DFT results

Task: estimate the PBE0 result for tetragonal ordered MgZr0.5Ti0.5O3 in P4/mmm (at 5 GPa).
Answer: calculated direct band gap 3.267 eV

Task: estimate the PBEsol result for tetragonal ordered Ba0.5Ca0.5CdO2 in P4/mmm.
Answer: volumetric mass density 6.091 g/cm³, ⟨dNN⟩ 2.311 Å, a-axis lattice constant 4.326 Å, cell parameter along the c axis 6.791 Å and ⟨d⟩ from the Ba site to its 8 NNs 2.844 Å